## InGaSe2 (P63mc)
rVV10 results
compression modulus: 29 GPa

## wurtzite MgTe (P6<sub>3</sub>mc, no. 186)
DFT-PBEsol results
compression modulus: 36 GPa

## WAg<sub>3</sub> (I4/mmm, no. 139)
SevenNet-l3i5 (machine-learned potential) results
compression modulus: 133 GPa

## Ni (Fm-3m, no. 225)
DFT-PBE results
compression modulus: 197 GPa
expt.: bulk modulus = 186 GPa (300 K)

## Pb2CGe (P-4m2)
DFT-r2SCAN results
compression modulus: 58 GPa

## Mg2CdCaTe4 (Cm)
SevenNet-0 (machine-learned potential) results
compression modulus: 35 GPa

## YInN<sub>2</sub> (P4/mmm, no. 123)
DFT (LDA) results
compression modulus: 177 GPa

## InGaNAs (Pmm2, no. 25)
PET-OMat-S (machine-learned potential) results
compression modulus: 80 GPa